First-principles data

The band of the O-H stretch of weakly hydrogen-bonded OH bonded to Si (one mode per cell) at the reacting site before the step O-MoOCl3* + H2S → O-MoOCl2(SH)* + HCl (earlier: MoOCl4 binds at O-H and loses Cl as HCl) on α-cristobalite SiO2(101) surface with 4.9 single silanol groups per nm² (1.6 nm² cell) was studied in rev-vdW-DF2 (remark: not checked against measurements), where its out-of-plane IR intensity per cell equals 38 km/mol.